Simulation summary

Q: What does r²SCAN give for Cu$_{2}$ScInO$_{4}$ in P-3m1, no. 164?
A: The nearest neighbours (Cu–O) is 1.82 Å, the nearest neighbours (Sc–O) is 2.13 Å and the nearest neighbours (In–O) is 2.17 Å.

Q: What does r2SCAN+U and HSE06 give for Ti$_{5}$O$_{9}$ in P1, no. 1 (remark: signs depend on the cell's orientation)?
A: The piezoelectric stress coefficient (e31) is -0.40 C/m², the piezoelectric stress coefficient (e32) is -0.28 C/m², the piezoelectric stress coefficient (e33) is -0.64 C/m², the piezoelectric stress coefficient (e34) is -0.10 C/m², the piezoelectric stress coefficient (e35) is -0.16 C/m² and the piezoelectric stress coefficient (e36) is 0.08 C/m².

Q: What does r²SCAN give for FeSi-type osmium monosilicide (absolute temperature 600 K)?
A: The median free path (heat carriers) is 22 nm, the median speed (heat carriers) is 2.4 km/s and the median lifetime (heat carriers) is 8.2 ps.

Q: What does r²SCAN give for Ca$_{3}$Ni$_{4}$Si$_{4}$ in I-43m, no. 217?
A: The resistivity at 300 K is 37.0 μΩ cm.